{"compound": "3R-MoS2", "system": "Rh_Mo, 1 in every 16 substituted", "method": "rVV10", "substitution energy E_sub [eV]": 3.90}
{"compound": "VInF3", "space_group": "C2/m", "system": "(010) surface plane, 8.0 Å thick", "method": "DFT (r2SCAN)", "mean nearest-neighbour (NN) spacing [Å]": 2.000, "distance between the top and bottom atomic planes of the slab [Å]": 6.662, "minimum atomic pair distance r_min [Å]": 1.925}